First-principles data

According to r2SCAN, AuBiAs (P3m1) has an imaginary dielectric function ε2 (interband only) at 3 eV of 5.9 and an imaginary dielectric function ε2 (interband only) at 5 eV of 3.0. At the r2SCAN level, Zr2InAl2 (P4/mbm) shows an imaginary dielectric function ε2 (interband only) at 0.5 eV of 51, an imaginary dielectric function ε2 (interband only) at 0.75 eV of 31, an imaginary dielectric function ε2 (interband only) at 1 eV of 26, an imaginary dielectric function ε2 (interband only) at 1.25 eV of 28, an imaginary dielectric function ε2 (interband only) at 1.5 eV of 23 and an imaginary dielectric function ε2 (interband only) at 2 eV of 19. According to r2SCAN, Ba2Pd6CuSi (C2/m) has an imaginary dielectric function ε2 (interband only) at 3 eV of 11 and an imaginary dielectric function ε2 (interband only) at 5 eV of 4.7. At the r2SCAN level, SrCaSi2 (Amm2) shows an imaginary dielectric function ε2 (interband only) at 3 eV of 12 and an imaginary dielectric function ε2 (interband only) at 5 eV of 6.4. According to r2SCAN, Sc2InSe4 (Cmcm) has an imaginary dielectric function ε2 (interband only) at 0.5 eV of 0.50, an imaginary dielectric function ε2 (interband only) at 0.75 eV of 0.19, an imaginary dielectric function ε2 (interband only) at 1 eV of 0.95, an imaginary dielectric function ε2 (interband only) at 1.25 eV of 6.1, an imaginary dielectric function ε2 (interband only) at 1.5 eV of 8.0 and an imaginary dielectric function ε2 (interband only) at 2 eV of 5.2. At the r2SCAN level, Ca2LaAg6 (P6/mmm) shows an imaginary dielectric function ε2 (interband only) at 3 eV of 5.2 and an imaginary dielectric function ε2 (interband only) at 5 eV of 4.2. According to r2SCAN, Sr2Ag5Ga4 (Fmmm) has an imaginary dielectric function ε2 (interband only) at 3 eV of 7.9 and an imaginary dielectric function ε2 (interband only) at 5 eV of 4.1. According to r2SCAN, YScTeSe (R3m) has an imaginary dielectric function ε2 (interband only) at 0.5 eV of 76, an imaginary dielectric function ε2 (interband only) at 0.75 eV of 47, an imaginary dielectric function ε2 (interband only) at 1 eV of 27, an imaginary dielectric function ε2 (interband only) at 1.25 eV of 19, an imaginary dielectric function ε2 (interband only) at 1.5 eV of 18 and an imaginary dielectric function ε2 (interband only) at 2 eV of 7.0.